- defect chalcopyrite In₂ZnSe₄ (100), against: water: DD-RSH-CAM, with the vacuum from r²SCAN ionisation energy by DD-RSH-CAM 7.21 eV, electron affinity by DD-RSH-CAM 4.81 eV